Calculated properties

Y3LuO6 (P3m1), on the lattice of La3LuO6
functional: HSE06+BSE
refractive index n at 589 nm with electron-hole interaction: 2.159

Rb2KTcO4 (I-4), at 7.5 GPa
functional: r2SCAN
static dielectric constant κ: 6.5